| Crystal | Case | Method | Remark | ¹⁷O quadrupolar coupling constant C_Q [MHz] |
|---|---|---|---|---|
| melt-quenched amorphous InGaZnO$_4$ (quench rate 3 K/ps) | O atom (bonded to 1 In, 1 Ga and 1 Zn; to 2 In, 1 Ga and 1 Zn without the defect; 2.02 Å from the defect) at an O vacancy (charge +2; the missing O was bonded to 2 In, 1 Ga and 1 Zn; nearest metals In at 2.0 Å, Zn at 2.1 Å, Ga at 2.3 Å, In at 2.8 Å and In at 2.8 Å) | LAK on r2SCAN geometries | such values missed their lab check; a learned potential made the glass; includes a lasting rearrangement of the glass | -2.43 |